Simulation summary

Crystal  Case  Theory  Remark  ¹⁷O NMR quadrupolar coupling parameter C_Q [MHz]  Electric-field-gradient (EFG) asymmetry η
melt-quenched amorphous InGaZnO4 (quench rate 3 K/ps)  O atom (bonded to 4 In and 1 Zn; 2.68 Å from the defect) at an O vacancy holding one H (charge -1; as H on metal; the missing O was bonded to 2 In and 1 Ga; nearest metals Ga at 1.7 Å, In at 1.8 Å, In at 2.2 Å, Ga at 3.3 Å and Zn at 3.5 Å)  DFT-r2SCAN  such values missed their lab check; a learned potential made the glass; it may ionize in a larger cell; metals trap two of the electrons, and in HSE06 such forms are almost never as stable as charge +1  -2.33  0.78